Task: estimate the vdW-DF result for the Ni₃GeSi (112̄0) surface (P6̄m2) (9.5 Å thick layer).
Answer: E_vac − E_F 4.70 eV

Q: What does r²SCAN give for a (112̄0) slab of FeCoPtNi intermetallic (R3m) (6.5 Å thick layer)?
A: The surface energy σ is 2.03 J/m2.

Task: estimate the AM05 result for a (110) slab of FeRh₅Ga₄ intermetallic (P4/mmm) (8.4 Å thick layer).
Answer: mean density of states in a window of roughly ±0.2 eV centred on E_F 0.521 states/eV per atom, electron spin polarization in an energy window around E_F -8.08 % and max. atomic spin moment m_s 3.285 μB

Q: What does GGA-PBEsol give for a U_{Th} center in thorium iron hydride (ThFeH₆) (R3̄m) (1 of 4 replaced)?
A: The theoretical largest gap near E_F is 0.715 eV and the theoretical ε(lowest unoccupied) − ε(highest occupied) is 0.000 eV.

Task: estimate the HSE result for a Cl_{Se} center (3-fold site) in Ga₅P₃Se₃ (Pm) (1 of 9 replaced).
Answer: theoretical largest gap near E_F 1.431 eV and theoretical ε(lowest unoccupied) − ε(highest occupied) 0.000 eV

Q: What does optPBE-vdW give for a (100) slab of strontium palladium silicide (SrPdSi₃) (I4mm) (6.4 Å thick layer) (remark: doubtful)?
A: The mean density of states in a window of roughly ±0.2 eV centred on E_F is 0.445 states/eV per atom.

Q: What does r²SCAN give for a Bi_{Mn} center in manganese chromium tin oxide (MnCr₂SnO₆) (R3) (1 of 4 replaced)?
A: The net spin magnetization integrated over the cell is 10 μB and the max. atomic spin moment m_s is 4.285 μB.

Task: estimate the GGA-PBEsol result for NaTePO₅ (P1̄).
Answer: CBM effective mass 1.33 mₑ

Q: What does r²SCAN give for AlInB4SbAs5 (Cm)?
A: The E_form is 0.10 eV atom⁻¹.

Q: What does HSE give for a V_{Ca}× center (5-fold site) in Ca₄Pt₃ intermetallic (R3̄m) (28-atom supercell, Pt-rich conditions) (remark: doubtful: it includes the strain energy of another functional's geometry)?
A: The ΔE_f is 0.53 eV.

Q: What does HSE give for CuAuLi8 (I41/a)?
A: The mean density of states in a window of roughly ±0.4 eV centred on E_F is 0.318 states/eV per atom.

Task: estimate the r²SCAN result for a (010) slab of LaY₅Bi₆ intermetallic (C2/m) (13.4 Å thick layer).
Answer: surface energy σ 1.04 J/m2

Task: estimate the r²SCAN+rVV10 result for an As_{In}× center (site 3 of 4) in Al₂In₄N₅As (Cm) (simulation box of 36 atoms).
Answer: mean density of states in a window of roughly ±0.4 eV centred on E_F 0.076 states/eV per atom

Task: estimate the GGA-PBEsol result for Sn₃Rh₄Y₂Mg₂Si (Cm).
Answer: V/N 18.8 Å3/atom

Q: What does r²SCAN+rVV10 give for the (001) surface of YNiAu (P21/c) (10.3 Å film)?
A: The surface energy σ is 1.74 J/m2.

Task: estimate the GGA-PBEsol result for a (100)-oriented film of CrRh₃ intermetallic (approx. thickness 8 Å, Ga instead of the outermost Cr).
Answer: E_vac − E_F 4.87 eV